Q: What does DFT (r2SCAN) give for one boron atom introduced into the amorphous Ta₄N₅ structure (in one cell, at the highest saddle of the easiest endless path, with nearby atoms N 1.44, N 1.55, Ta 2.41, Ta 2.47, Ta 2.71 Å away) (remark: a learned potential made the glass)?
A: The imaginary frequency of B with host atoms frozen, lowest of three modes is 113 cm-1, the B local vibrational mode (LVM) frequency (middle of three, fixed host) is 556 cm-1 and the highest of the three local vibrational mode (LVM) frequencies of B in the frozen host is 873 cm-1.

Task: estimate the DFT (r2SCAN) result for one boron atom introduced into the amorphous Al₆₀Ti₄₀ structure (in one cell, at the highest saddle of the easiest endless path, with nearby atoms Al 2.13, Al 2.18, Ti 2.23, Ti 2.46, Ti 2.55, Ti 2.58 Å away) (remark: a learned potential made the glass).
Answer: imaginary frequency of B with host atoms frozen, lowest of three modes 181 cm-1, B local vibrational mode (LVM) frequency (middle of three, fixed host) 417 cm-1 and highest of the three local vibrational mode (LVM) frequencies of B in the frozen host 569 cm-1